DFT results

Crystal, Symmetry, Case, Theory, Remark, Result
baddeleyite-type HfO2, -, "Rh_Hf center, spin magnetic moments of 1 and 0 μB in charge states -2 and -3, respectively, metastable in charge state -3", HSE06, a lower electronic state was found; the host also self-traps holes; such energies were too low in their lab check, "E_em^vert (h⁺ capture, initial q = -3) 2.71 eV"
monoclinic ZrO2, -, "Ru_Zr center, M_tot = 3 μ_B at q = +1, M_tot = 2 μ_B at q = 0", HISS, such values missed their lab check, vertical photoluminescence energy for electron capture at charge +1 3.06 eV; optical ionization energy (vertical) for electron detrapping from charge 0 4.89 eV
beta-Si3N4, -, "Si_i center, M_tot = 0 μ_B at q = +2, M_tot = 1 μ_B at q = +1", HSE06, such energies were too low in their lab check, "vertical photoluminescence energy for electron capture at charge +2 2.81 eV; optical ionization energy (vertical) for electron detrapping from charge +1 4.29 eV; E_em^vert (h⁺ capture, initial q = +1) 1.48 eV; vertical excitation energy from the VBM to the defect level, initial charge state +2 2.95 eV"
4H-SiC, P63mc, "C_Si–H_i center, Si(h) site, total magnetization 0 μ_B (q = +1) and 1 μ_B (q = 0), metastable structure at q = +1", DD-r2SCAN, such values missed their lab check, "vertical photoluminescence energy for electron capture at charge +1 1.66 eV; optical ionization energy (vertical) for electron detrapping from charge 0 2.36 eV; E_em^vert (h⁺ capture, initial q = 0) 1.14 eV; vertical excitation energy from the VBM to the defect level, initial charge state +1 1.84 eV"
diamond cubic Si, Fd-3m, "H_i–O_i center, M_tot = 0 μ_B at q = +1, M_tot = 1 μ_B at q = 0", HSE06, one charge is never the lowest (negative U); such energies were too low in their lab check, "vertical photoluminescence energy for electron capture at charge +1 0.12 eV; optical ionization energy (vertical) for electron detrapping from charge 0 0.26 eV; E_em^vert (h⁺ capture, initial q = 0) 0.88 eV; vertical excitation energy from the VBM to the defect level, initial charge state +1 1.02 eV"
wurtzite GaN, -, "F_N–V_Ga center, M_tot = 1 μ_B at q = 0, M_tot = 0 μ_B at q = -1", r2SCAN, such energies were too low in their lab check, "vertical photoluminescence energy for electron capture at charge 0 0.81 eV; optical ionization energy (vertical) for electron detrapping from charge -1 1.64 eV; E_em^vert (h⁺ capture, initial q = -1) 0.72 eV; vertical excitation energy from the VBM to the defect level, initial charge state 0 1.56 eV"